Calculated properties

PET-OMat-S (machine-learned potential) run on B2 PtZr finished: energy of formation = -0.94 eV/atom; vs measured: PtZr (Cmcm): formation enthalpy = -190 kJ/mol
r2SCAN meta-GGA run on beryllium diphosphide (BeP2) (#14), (010) biaxial strain, ε = -0.5% (remark: doubtful) finished: mean electron mass = 0.44 m_e
PBEsol+DMFT run on Co2Pt (#63), -2.4% axial strain in the [100] direction finished: calculated band gap = 0.00 eV
HSE06 hybrid DFT run on CuGaSnSe4 (#82), (001) biaxial strain, ε = +2% finished: calculated smallest direct gap = 1.618 eV, energy relative to the unstrained cell = 2.523 meV/atom, mean in-plane stress, positive in tension = 0.886 GPa
SG4 run on YNiGe2 (#63) finished: volume = 17.2 Å³/atom
Stillinger-Weber (force field) run on Hg3CdSe2Te2 (#160) finished: volume = 30.8 Å³/atom
PET-OMat-S (machine-learned potential) run on In6Al2N3As5 (#160) finished: energy of formation = -0.03 eV/atom
PET-OMat-S (machine-learned potential) run on NiZn2Al (#194) finished: elastic constant C44 = 45.04 GPa, Poisson's ratio (Hill average) = 0.276, longitudinal speed of sound in a polycrystal = 5.346 km/s, transverse speed of sound in a polycrystal = 2.974 km/s, elastic Debye temperature = 408.7 K
r2SCAN meta-GGA run on YRh2InGe (#129) finished: calculated band gap = 0.00 eV
PET-OMat-S (machine-learned potential) run on Al8P2As4BiSb (#121) finished: shear modulus (Hill average) = 35.85 GPa, Young's modulus (Hill average) = 90.55 GPa, elastic constant C11 = 97.90 GPa, elastic constant C12 = 45.60 GPa, elastic constant C13 = 47.73 GPa, elastic constant C33 = 94.82 GPa
RPA@r2SCAN run on SbAlO3 (R3m) finished: energy of formation = -2.30 eV/atom
HSE06 hybrid DFT run on AgCuCoSn (Pmmm), +1.5% shear strain between [010] and [100] finished: lowest optical phonon at the zone centre (negative if imaginary) = 73.49 cm⁻¹
SevenNet-l3i5 (machine-learned potential) run on PtCu5 (Cmmm), at 5 GPa finished: volume = 12.1 Å³/atom
r2SCAN meta-GGA run on Sc3Ni2Cu (#164) finished: density = 5.456 g/cm³, mean distance to the nearest neighbour = 2.720 Å, lattice constant a = 4.490 Å, lattice constant c = 11.01 Å, mean distance from the Ni site to its first shell of neighbours = 2.863 Å
DFT (PBEsol) run on Fe3In2B2 (#65), without spin polarization finished: volume = 11.4 Å³/atom
LC-ωPBE run on HfZr2S5Te (P1), +2% biaxial strain in the (001) plane finished: calculated band gap = 6.21 eV